| crystal | space group | case | method | remark | result | expt. |
|---|---|---|---|---|---|---|
| Pt2Si | I4/mmm | (211) surface, outer planes as cut: Pt/Si/Pt/Pt at depths of 0.0/0.4/0.8/1.7 Å, axes: 4.0 × 4.0 × 6.0 Å | RPBE//rev-vdW-DF2 | not checked against measurements | work function φ 4.71 eV | Pt2Si (I4/mmm): work function = 5.6 eV (approximate mid-value of reported values) |
| clean Cu₂O(111) surface | - | reaction Cu* + Hacnac(g) → Cu(acnac)* + H* (on O) (acnac = 4-iminopent-2-en-2-olate) at a top Cu atom (originally bonded to 1 O), surface area of 1.24 nm² per cell | r2SCAN+rVV10 | not checked against measurements; its electronic state is in doubt | ΔE of ligand uptake -1.55 eV | - |
| w-GaN:Y with Y at 4.17% of cation sites | - | zero stress, one Ga₄₆Y₂N₄₈ SQS supercell, coherent switching path through the planar layered-hexagonal structure | HSE06 on r2SCAN+rVV10 geometries | - | calculated band gap Eg (at the transition state) 2.65 eV | - |
| unsupported (101) nanosheet comprising 6 cationic layers of orthorhombic Pca21-Hf₀.₅Zr₀.₅O₂ | - | polarization along the c axis, alternating Hf/Zr layers, OH⁻ added to the positive side and H⁺ to the negative side, 1 of each per 37 Å² surface cell | one-shot HSE06 on r2SCAN+rVV10 orbitals and geometries | not checked against measurements; sensitive to the arrangement of H | shift in bulk-based ionization potential from the bare-slab value (averaged over both surfaces) -0.73 eV | - |
| gaseous WCp2H⁺ | - | triplet, cation of: bis(cyclopentadienyl)hydridotungsten | PBE0-D3(BJ)//ωB97X-D3(BJ) | the singlet is spin-contaminated, so the true gap is probably about twice this | S–T gap E_singlet − E_triplet (without ZPVE) 0.29 eV | - |
| [Pd(SO₄)(H₂O)₃] (solvent: water) | - | square planar, singlet, ligand bound by 1 sulfuryl O; ligand, in any protonation state: sulfate | B3LYP-D4/C-PCM with 12 explicit outer waters | - | mean bond length from Pd to the ligand's sulfuryl O 2.028 Å; mean Pd–O(water) bond distance 2.042 Å; number of hydrogen bonds accepted from the solute by outer-shell water molecules 5; nHB accepted from outer-shell waters 6 | - |
| NiAl | Pm-3m | step along [011] on the Al-ended (100) surface, unreconstructed, one layer high, from the vicinal (6 -1 1) surface with terraces 12.2 Å wide, third lowest-energy edge termination in PBEsol at midway chemical potentials, whose least coordinated atom is Al with 4 neighbours, with 1 more Al atom per period than the crystal and its terraces would have | r2SCAN+rVV10 on rescaled PBEsol geometries | this method missed its lab check; run without spin, though a magnetic state lies lower | E_step per period (μ halfway between the pure-element limits) 1328 meV; step energy per unit length at chemical potentials midway between the pure-element limits 328.8 meV/Å; nickel-rich step-edge formation energy per repeat (μ_Ni at its pure-element value) 2017 meV; aluminum-rich step-edge formation energy per repeat (μ_Al at its pure-element value) 639 meV | - |
| monoclinic (P21/c) ZrO2 with La on 18.8% of the cation sites and compensating vacancies on 4.69% of the O sites | - | stress-free, one quasi-random Zr26La6O61 cell | r2SCAN+rVV10 | not checked against measurements | average ion-clamped dielectric constant ε∞ 4.72 | - |
| reaction in water in which HF and H₃O⁺ jointly split the Ge–N bond of a Ge(OH)₃-NHGe(OH)₃ cluster mimicking an oxidized germanium nitride surface | - | associative reaction path, 1 M etchant as a preformed complex, 3 added explicit waters | r2SCAN-D4/SMD//B3LYP-D4 | this method missed its lab check | reactant-complex free energy at 25 °C, referenced to the free reactants -0.9 kJ mol⁻¹; G(TS1) − G(separated reactants) for Ge–F formation at 25 °C 4.0 kJ mol⁻¹; ΔG(INT) vs. separated reactants (adduct, 25 °C) -39.2 kJ mol⁻¹; G_rel(TS2) at 25 °C (Ge–N bond rupture, isolated reactants = 0) -6.1 kJ mol⁻¹; Gibbs free energy of the product complex relative to the separated reactants at 25 °C -51.9 kJ mol⁻¹ | - |
| C₂H₄* on tetragonal MoSi₂(110) (Mo/Si termination) | - | - | rev-vdW-DF2 | this method missed its lab check on binding energies | harmonic Gibbs free energy of adsorption at 10 Pa and 200 °C 0.01 eV; harmonic Gibbs free energy of adsorption at 10 Pa and 300 °C 0.28 eV; harmonic Gibbs free energy of adsorption at 10 Pa and 400 °C 0.54 eV | - |
| the gas-phase dissociative ionization e⁻ + Si(O)Me → SiMe + O⁺ + 2 e⁻ | - | - | ωB97M-V//ωB97X-D3(BJ) | not checked against measurements | 0 K thermochemical threshold energy 19.87 eV | - |
| free pair of neutral aluminum and iodine atoms | - | lowest-lying state found, central collision (b = 0), energy in the centre-of-mass frame | scalar-relativistic Hartree-Fock | not checked against measurements | classical turning point at 1 eV 1.933 Å; classical turning point at 3 eV 1.841 Å; classical turning point at 10 eV 1.649 Å; classical turning point at 30 eV 1.391 Å; classical turning point at 100 eV 1.058 Å; classical turning point at 300 eV 0.799 Å | - |